{"compound": "activated complex in the gas-phase reaction between Al(CH3)3 and Si(OCH3)(OSiH3)3 yielding Al(CH3O)(CH3)2 and Si(CH3)(OSiH3)3", "system": "singlet path; second reactant: a molecular model of a methoxy group; surface modeled: silica", "method": "ωB97X-D3(BJ)", "interatomic distance R(Al-C) of the cleaving bond [Å]": 2.18, "Mayer bond order of the scissile aluminum–carbon bond": 0.43, "interatomic distance R(Si-O) of the cleaving bond [Å]": 1.83, "Mayer bond order of the scissile silicon–oxygen bond": 0.66, "forming Al–O bond length [Å]": 1.81, "Mayer bond index for the forming Al-O bond": 0.68}
{"compound": "the product complex of the gas-phase ligand exchange Ga(C2H5)3 + Al(CH3)3 → Ga(C2H5)2(CH3) + Al(C2H5)(CH3)2", "system": "singlet", "method": "ωB97X-D3(BJ)", "Al–C distance (bond formed in the reaction) [Å]": 1.97, "Mayer bond order for the aluminum–carbon bond established in the course of the reaction": 1.08}
{"compound": "intermediate of the gas-phase ligand exchange Pt(MeCp)(CH3)3 + Al(CH3)2Cl → Pt(MeCp)(CH3)2Cl + Al(CH3)3", "system": "2S+1 = 1, both reactant-side and product-side bonds present", "method": "ωB97X-D3(BJ)", "Al–C distance (bond formed in the reaction) [Å]": 2.09, "Mayer bond order for the aluminum–carbon bond established in the course of the reaction": 0.73}
{"compound": "TS of the ligand exchange Co(CH2CHCH2)(CO)3(g) + AlCl3(g) → CoCl(CO)3(g) + Al(CH2CHCH2)Cl2(g)", "system": "elementary reaction 1 of 2 in the spin-singlet route", "method": "ωB97X-V", "Al–C distance (bond formed in the reaction) [Å]": 2.11, "Mayer bond order for the aluminum–carbon bond established in the course of the reaction": 0.68}
{"compound": "gaseous AlMe(hfac)⁻", "system": "singlet, anion of: (hexafluoroacetylacetonato)(methyl)aluminium", "method": "ωB97X-D3(BJ)", "remark": "a ground state's spin is unsure", "distance from the aluminum centre to a ligand carbon atom [Å]": 1.943, "distance from the aluminum centre to a ligand oxygen atom [Å]": 1.697, "angle subtended at Al by C and O [deg]": 123, "angle O-Al-O [deg]": 114}
{"compound": "gaseous AlMe2(NH2)⁺", "system": "doublet, cation of: amidodimethylaluminium", "method": "ωB97X-D3(BJ)", "distance from the aluminum centre to a ligand carbon atom [Å]": 1.924, "Al–N distance [Å]": 1.964, "angle C-Al-C [deg]": 144, "angle subtended at Al by C and N [deg]": 108}
{"compound": "exchange reaction Al(CH3)2Cl(g) + Al(C2H5)3(g) → Al(C2H5)(CH3)2(g) + Al(C2H5)2Cl(g)", "method": "ωB97X-D3(BJ)", "length of the newly formed Al–C bond in the first product [Å]": 1.96, "Al-C Mayer BO (bond formed, product 1)": 1.01, "charge on Al in the first product from Hirshfeld population analysis [e]": 0.58, "length of the newly formed Al–Cl bond in the second product [Å]": 2.11, "MBO(Al–Cl) for the new bond in the second product": 1.14, "partial atomic charge of aluminum in the second product (Hirshfeld method) [e]": 0.56}
{"compound": "gas-phase proton-transfer reaction Al(CH3)2Cl + N2H4 → Al(NH2NH)(CH3)Cl + CH4", "method": "ωB97X-D3(BJ)", "reacting Al-C bond length in reactant 1 [Å]": 1.94, "Al–C Mayer bond order in the first reactant (reacting bond)": 1.10, "Hirshfeld partial charge on the Al atom of the first reactant [e]": 0.58, "separation between the H and N atoms of the second reactant's reacting bond [Å]": 1.02, "Mayer's bond order for the reacting hydrogen-nitrogen bond in the second-listed reactant": 0.99}
{"compound": "complex of In(CH3)2Cl with Al(CH3)Cl2 formed when In(CH3)3 and AlCl3 exchange ligands in the gas phase", "system": "2S+1 = 1", "method": "ωB97X-D3(BJ)", "Al–C distance (bond formed in the reaction) [Å]": 1.93, "Mayer bond order for the aluminum–carbon bond established in the course of the reaction": 1.13}
{"compound": "the transition state of the gas-phase ligand exchange Ru(C2H5)Cp(CO)2 + AlCl3 → Ru(C2H5)Cl(CO)2 + AlCpCl2", "system": "singlet path, step 1 of 2", "method": "ωB97X-D3(BJ)", "Al–C distance (bond formed in the reaction) [Å]": 2.06, "Mayer bond order for the aluminum–carbon bond established in the course of the reaction": 0.71}
{"compound": "product complex of the gas-phase ligand exchange Ti(CH3)2Cp2 + AlH3 → TiH(CH3)Cp2 + AlH2(CH3)", "system": "2S+1 = 1", "method": "ωB97X-D3(BJ)", "Al–C distance (bond formed in the reaction) [Å]": 1.97, "Mayer bond order for the aluminum–carbon bond established in the course of the reaction": 1.03}
{"compound": "exchange reaction AlH(CH3)2(g) + SiCl4(g) → AlH(CH3)Cl(g) + SiCl3CH3(g)", "method": "ωB97X-D3(BJ)", "reacting Al-C bond length in reactant 1 [Å]": 1.95, "Al–C Mayer bond order in the first reactant (reacting bond)": 1.06, "Hirshfeld partial charge on the Al atom of the first reactant [e]": 0.55, "separation between the Si and Cl atoms of the second reactant's reacting bond [Å]": 2.02, "Mayer's bond order for the reacting silicon-chlorine bond in the second-listed reactant": 1.25, "Hirshfeld charge of the silicon atom in the second reactant [e]": 0.34}
{"compound": "gaseous Al(CH3)Cl2", "method": "PBE0-D3(BJ)", "Al-C coordination bond length, from central Al to ligand C [Å]": 1.927, "Al-Cl coordination bond length, from central Al to ligand Cl [Å]": 2.09, "partial charge on the central Al from intrinsic atomic orbitals [e]": 1.09, "QTAIM charge on the central Al atom [e]": 2.35}
{"compound": "gas-phase insertion Al(CH3CH(CH3)O)(CH3)2 + SiCl2 → Al(CH3CH(CH3)O)(SiCl2CH3)(CH3)", "method": "ωB97X-D3(BJ)", "Al···C distance for the cleaved bond in the product [Å]": 3.76, "BO_Mayer(Al–C) of the broken bond in the product": 0.00, "new Al–Si bond length in the product [Å]": 2.44, "Al–Si Mayer bond order in the product (new bond)": 0.82, "new Si–C bond length in the product [Å]": 1.86, "Si–C Mayer bond order in the product (new bond)": 1.16}
{"compound": "gaseous AlPhCl", "system": "name: chloro(phenyl)aluminium", "method": "ωB97X-D3(BJ)", "distance from the aluminum centre to a ligand carbon atom [Å]": 1.952, "Al–Cl distance [Å]": 2.117, "angle subtended at Al by C and Cl [deg]": 115}
{"compound": "gas-phase ligand exchange Ir(EtCp)(cod) + Al(CH3)3 → Ir(CH3)(cod) + Al(EtCp)(CH3)2", "system": "cod: 1,5-cyclooctadiene", "method": "ωB97X-D3(BJ)", "length of the newly formed Al–C bond in the second product [Å]": 2.25, "MBO(Al–C) for the new bond in the second product": 1.87, "partial atomic charge of aluminum in the second product (Hirshfeld method) [e]": 0.48}